Simulation summary

compound & case & method & remark & Hf 4f7/2 chemical shift referenced to the substrate's own Hf 4f7/2 line [eV] \\
\hline
pristine (001) facet of m-HfO2 & surface Hf atom (bonded to 6 O, and to F of the adsorbate; 1.2 Å below the adsorbate-free surface's top heavy atom) beside reacted XeF2 (split into Xe (on Hf) and 2 × F (on Hf)), adsorption density 0.95 nm⁻² & HSE06 ΔSCF on r2SCAN+rVV10 geometries & its lab check passed, but had no case like this; the surface is metastable, as it has a lower form; other products may be lower; less sure for a transition metal in a compound & 0.01 \\